{"formula": "triclinic Al2TaNbN4O2", "sg": "P1", "case": "ε = -2.4% along [100], all other strain components zero", "xc": "GGA-PBE", "remark": "doubtful", "hole mass (harmonic mean over directions) [m_e]": 2.223}
{"formula": "W", "sg": "Im-3m", "xc": "GGA-PBE", "bulk modulus [GPa]": 305, "experiment": "bulk modulus 311 GPa (bcc)"}
{"formula": "1T-titanium diselenide", "xc": "MS2", "density of states within about 0.2 eV of the Fermi level [states/eV per atom]": 0.248, "mean Fermi velocity [10⁵ m/s]": 3.964}
{"formula": "orthorhombic ordered Ge1.5Si1.5N4", "sg": "Imm2", "case": "-3% axial strain in the [100] direction", "xc": "GGA-PBE", "uniaxial stress, positive in tension [GPa]": -15.49}
{"formula": "trigonal Zn4SSeTe2", "sg": "P3m1", "xc": "DFT-LDA", "mean electron mass [m_e]": 0.11}
{"formula": "orthorhombic chromium sulfide bromide", "sg": "Pmmn", "case": "+1.6% axial strain in the [001] direction", "xc": "DFT-LDA", "volume [Å³/atom]": 21}
{"formula": "monoclinic tetraphosphorus pentasulfide", "sg": "P2_1/m", "xc": "DFT-LDA", "calculated smallest direct gap [eV]": 2.109}
{"formula": "L12 HfRh3", "case": "ε_biax = -3.6% in the (001) plane, all other strains zero", "xc": "GGA-PBEsol", "lowest optical phonon at the zone centre (negative if imaginary) [cm⁻¹]": 153.2}
{"formula": "tetragonal Ti2Ru4IrAl3", "sg": "P4mm", "case": "(001) in-plane biaxial strain of -1.6%", "xc": "RPBE", "density of states within about 0.2 eV of the Fermi level [states/eV per atom]": 0.448}
{"formula": "orthorhombic VTa2NbO8", "sg": "Cmmm", "case": "ε_biax = -3% in the (010) plane, all other strains zero", "xc": "GGA-PBEsol", "remark": "doubtful", "energy relative to the unstrained cell [meV/atom]": 42.12}
{"formula": "monoclinic YGa4N5", "sg": "C2/m", "xc": "MACE-MPA-0 (machine-learned potential)", "volume [Å³/atom]": 11}
{"formula": "B2 NiZn", "case": "-3.6% axial strain in the [001] direction", "xc": "r²SCAN", "remark": "doubtful", "energy relative to the unstrained cell [meV/atom]": -0.050}